According to r2SCAN, hexagonal ReUB3 in P6_3/mmc has an electronic DOS in a window of about ±0.4 eV centered on the Fermi energy of 0.722 states/eV per atom.
At the r2SCAN level, hafnium at the niobium position in trigonal NbTa5C6 in P-3m1 (1 out of 4) shows an electronic DOS in a window of about ±0.4 eV centered on the Fermi energy of 0.290 states/eV per atom.
At the HSE06 level, neutral antisite copper on the hafnium sublattice in tetragonal Al5CuHf in P4/mmm (28-atom host supercell) shows an electronic DOS in a window of about ±0.4 eV centered on the Fermi energy of 0.312 states/eV per atom.
According to r2SCAN+rVV10, trigonal CrTaN in P31m has an electronic DOS in a window of about ±0.4 eV centered on the Fermi energy of 0.652 states/eV per atom.
According to PBEsol, a neutral vacant zinc site (site 1 of 3) in orthorhombic Zn3Sr4Ge in Pmm2 (32-atom host supercell) has an electronic DOS in a window of about ±0.4 eV centered on the Fermi energy of 0.759 states/eV per atom.
At the r2SCAN+rVV10 level, silver at the copper position in tetragonal CuBa2O4 in I4/mmm (1 out of 5) shows an electronic DOS in a window of about ±0.4 eV centered on the Fermi energy of 0.480 states/eV per atom.
According to AM05, neutral interstitial hafnium in cubic Hf4BC3 in Pm-3m (32-atom host supercell) has an electronic DOS in a window of about ±0.4 eV centered on the Fermi energy of 0.185 states/eV per atom.
At the PBEsol level, gallium at the silicon position (site 3 of 3) in tetragonal Pt3CoSc2Si4 in P-4m2 (1 out of 16) shows an electronic DOS in a window of about ±0.4 eV centered on the Fermi energy of 0.501 states/eV per atom.
According to HSE06, indium at the copper position in L12 Cu3Au (In doping level: 16.7%) has an electronic DOS in a window of about ±0.4 eV centered on the Fermi energy of 0.218 states/eV per atom.
At the HSE06 level, tetragonal Bi9La2Ca in P4/mmm shows an electronic DOS in a window of about ±0.4 eV centered on the Fermi energy of 0.477 states/eV per atom.
At the PBEsol level, Cd substituting for In in InB3P2As2 in Amm2 (16.7% Cd) shows an electronic DOS in a window of about ±0.4 eV centered on the Fermi energy of 0.081 states/eV per atom.
According to LDA, trigonal TiZrSe2Te2 in P3m1 has an electronic DOS in a window of about ±0.4 eV centered on the Fermi energy of 0.438 states/eV per atom.
According to BEEF-vdW, titanium at the tin position in fluorite-type Sn2Pt (1 out of 16) has an electronic DOS in a window of about ±0.4 eV centered on the Fermi energy of 0.398 states/eV per atom.
According to WC, gold at the platinum position in tetragonal Pt2CoHf in P4/mmm (Au doping level: 25%) has an electronic DOS in a window of about ±0.4 eV centered on the Fermi energy of 0.559 states/eV per atom, a spin polarization P close to the Fermi level of -41.59 %, a total magnetic moment per cell of 0.734 Bohr magnetons and a largest local spin magnetic moment μ_spin of 0.441 Bohr magnetons.
According to r2SCAN, a neutral Ar interstitial in Po in R-3m (32-atom cell) has an electronic DOS in a window of about ±0.4 eV centered on the Fermi energy of 0.614 states/eV per atom.
According to r2SCAN, cobalt at the palladium position in tetragonal NiPd2Sc3 in P4/mmm (1 out of 8) has an electronic DOS in a window of about ±0.4 eV centered on the Fermi energy of 0.642 states/eV per atom.
At the rVV10 level, a neutral vacant selenium site (site 2 of 10) in rhombohedral VMoTa3Se10 in R3m (45-atom host supercell) shows an electronic DOS in a window of about ±0.4 eV centered on the Fermi energy of 0.575 states/eV per atom, a spin polarization P close to the Fermi level of 4.14 %, a total magnetic moment per cell of 1.986 Bohr magnetons and a largest local spin magnetic moment μ_spin of 0.624 Bohr magnetons.
At the HSE12 level, molybdenum at the vanadium position in cubic WV6Si in Pm-3 (1 out of 24) shows an electronic DOS in a window of about ±0.4 eV centered on the Fermi energy of 0.484 states/eV per atom.
At the r2SCAN+rVV10 level, L12 Pd3Fe shows an electronic DOS in a window of about ±0.4 eV centered on the Fermi energy of 0.719 states/eV per atom, a spin polarization P close to the Fermi level of -42.47 % and a largest local spin magnetic moment μ_spin of 3.585 Bohr magnetons. When Pd3Fe (Pm-3m) is measured, the ordered moment is 2.7 μB (Cu3Au type, for Fe).
At the PBEsol level, gallium at the zinc position in orthorhombic ZnAg3Sr2 in Fmmm (1 out of 6) shows an electronic DOS in a window of about ±0.4 eV centered on the Fermi energy of 0.528 states/eV per atom.
According to r2SCAN+D3(BJ)-ATM, La2Rh4Ga3Al in P-4m2 has an electronic DOS in a window of about ±0.4 eV centered on the Fermi energy of 0.516 states/eV per atom.
According to r2SCAN-L, gallium at the aluminum position (site 1 of 2) in hexagonal Al3Ni2Y in P6/mmm (1 out of 18) has an electronic DOS in a window of about ±0.4 eV centered on the Fermi energy of 0.459 states/eV per atom.
According to HSE12s, manganese at the magnesium position (site 2 of 3) in orthorhombic Mg5Sb in Cmmm (1 out of 30) has an electronic DOS in a window of about ±0.4 eV centered on the Fermi energy of 0.354 states/eV per atom, a spin polarization P close to the Fermi level of -0.56 %, a total magnetic moment per cell of 4.334 Bohr magnetons and a largest local spin magnetic moment μ_spin of 4.685 Bohr magnetons.
According to r2SCAN+rVV10, nickel at the aluminum position in rhombohedral AlTi3C in R-3m (1 out of 7) has an electronic DOS in a window of about ±0.4 eV centered on the Fermi energy of 0.626 states/eV per atom.
According to r2SCAN, neutral interstitial titanium in trigonal Pt4TiSe5Te5 in P3m1 (45-atom host supercell) has an electronic DOS in a window of about ±0.4 eV centered on the Fermi energy of 0.390 states/eV per atom, a spin polarization P close to the Fermi level of 23.24 %, a total magnetic moment per cell of 3.275 Bohr magnetons and a largest local spin magnetic moment μ_spin of 1.011 Bohr magnetons.
At the HISS level, tetragonal Zn2CuAg in I-4m2 shows an electronic DOS in a window of about ±0.4 eV centered on the Fermi energy of 0.179 states/eV per atom.
At the r2SCAN level, a neutral vacant palladium site in cubic AuPdTi6 in Pm-3 (32-atom host supercell) shows an electronic DOS in a window of about ±0.4 eV centered on the Fermi energy of 1.130 states/eV per atom.
According to HISS, monoclinic BiY3Te2 in C2/m has an electronic DOS in a window of about ±0.4 eV centered on the Fermi energy of 0.411 states/eV per atom.
At the r2SCAN level, orthorhombic AlPd3Ag5 in Imm2 shows an electronic DOS in a window of about ±0.4 eV centered on the Fermi energy of 0.280 states/eV per atom and an energy of mixing ΔE_mix (reference states: Pd8Al and Ag8Al, both in space group I4/mmm) of -74.88 meV/atom.
According to PBEsol, Fe substituting for Sn in NiAs-type PtSn in P63/mmc (1 in 16) has an electronic DOS in a window of about ±0.4 eV centered on the Fermi energy of 0.431 states/eV per atom, a spin polarization P close to the Fermi level of -15.12 %, a total magnetic moment per cell of 3.532 Bohr magnetons and a largest local spin magnetic moment μ_spin of 3.301 Bohr magnetons.
At the LAK level, monoclinic Al4Pd2Mn in C2/m shows an electronic DOS in a window of about ±0.4 eV centered on the Fermi energy of 0.309 states/eV per atom, a spin polarization P close to the Fermi level of 3.29 % and a largest local spin magnetic moment μ_spin of 3.735 Bohr magnetons.
At the r2SCAN level, tetragonal CuAu3Sc4 in P4/mmm shows an electronic DOS in a window of about ±0.4 eV centered on the Fermi energy of 0.695 states/eV per atom.